1. Pd6CuAu (P2/m, no. 10): DFT (r2SCAN) theoretical energy band gap 0.0 eV
2. Ba2FeTaO6 (Fm-3m, no. 225), P4/mmm-type order, 100% pairs of dissimilar atoms: PET-OMat-S (machine-learned potential) (remark: not the ground state) volume 14 A^3/atom
3. rock-salt TaC (Fm-3m), -2.4% biaxial strain in the (111) plane: hybrid DFT (HSE06) theoretical energy band gap 0.0 eV
4. CuAgPtNiAl4 (Pmmm, no. 47): DFT (PBEsol) lowest Γ-point phonon frequency excluding acoustic modes (imaginary reported as negative) 38.88 cm-1
5. Y2SnC (P63/mmc, no. 194): HISS mean density of states in a window of roughly ±0.2 eV centred on E_F 0.213 states/eV per atom
6. ordered In0.25Al0.75Te (P63mc, no. 186): MACE-MPA-0+D3(BJ) (machine-learned potential) volume 32 A^3/atom
7. IrSeF (P3m1, no. 156): r²SCAN+rVV10 hole effective mass m_h* harmonically averaged over directions 0.650 m0
8. Hf2PtNiGe2 (R3m, no. 160): MACE-MPA-0 (machine-learned potential) volume 18 A^3/atom
9. CaPdO3 (P63/mmc), at 4 GPa: hybrid DFT (HSE06) volume 12 A^3/atom
10. NbMn2Te6 (C2/m, no. 12), under biaxial strain of +1.6% in the (010) plane: rVV10 volume 27 A^3/atom
11. ordered Ba0.25Sr0.5Ca0.25MgCoSn2 (I4/mmm, no. 139), lattice fixed to that of BaSr2CaMg4Co4Ga8: DFT (r2SCAN) average nearest-neighbor distance 2.524 Å, mean distance between the tin site and the 2 closest atoms 2.320 Å
12. Co2PdSi2 (P4/mbm), -1.2% biaxial strain in the (100) plane: MACE-MPA-0 (machine-learned potential) volume 12 A^3/atom